DFT results

According to optB88-vdW//rev-vdW-DF2, the reaction Ir(cod)(Cp)* → Ir(cyclo[CCHCHCHCH])(cod)* + H* on Ir(211) precovered with 7.7 CO per nm² (1.82 nm² cell, cod: 1,5-cyclooctadiene) (remark: the same calculation in rev-vdW-DF2 missed its lab check on clean surfaces' barriers; the saddle has no imaginary mode on a rigid slab; the barrier may be too low, as DFT didn't follow the whole path; the clean surface was searched harder than the layer; it binds differently on the clean surface; the clean surface's value is doubtful) has a TS energy shift, covered minus clean surface, gas-referenced of 1.64 eV.
At the optB88-vdW//rev-vdW-DF2 level, the elementary step Mo(C6H6)2(ads) → Mo(cyclo[CCHCHCHCHCH])(C6H6)(ads) + H(ads) on Mo(321) precovered with 10.8 NH nm⁻² (surface cell area 1.67 nm²) (remark: the same calculation in rev-vdW-DF2 missed its lab check on clean surfaces' barriers; the clean surface was searched harder than the layer; it binds differently on the clean surface) shows a TS energy shift, covered minus clean surface, gas-referenced of 4.46 eV.
According to optB88-vdW//rev-vdW-DF2, the reaction chd* → cyclo[CH2CHCHCHCHCH]* + H* on Ru(0001) precovered with 1.3 PhEt per nm² (1.59 nm² cell, PhEt: ethylbenzene, chd: 1,3-cyclohexadiene) (remark: the same calculation in rev-vdW-DF2 missed its lab check on clean surfaces' barriers; the clean surface's cell may differ in width) has a TS energy shift, covered minus clean surface, gas-referenced of 0.37 eV.
According to r2SCAN+rVV10//rev-vdW-DF2, the reaction Rh(Me-amd)(CO)2* → Rh(CO)2* + Me-amd* on Rh(111) precovered with 10.2 Si per nm² (1.57 nm² cell, Me-amd: N,N'-dimethylacetamidinate) (remark: the same calculation in rev-vdW-DF2 missed its lab check on clean surfaces' barriers; the surface itself rearranges; the slab's lower magnetic state isn't used; it binds differently on the clean surface) has a TS energy shift, covered minus clean surface, gas-referenced of -0.09 eV.